Simulation summary

Calculations on AlO6RuSr2 in Fm-3m (under biaxial strain of +1% in the (001) plane) with GGA-PBEsol (remark: not the ground state) yield a theoretical band gap of 0.00 eV.
Calculations on BaIrO6Pd in P312 with GGA-PBEsol yield a bulk modulus of 93 GPa.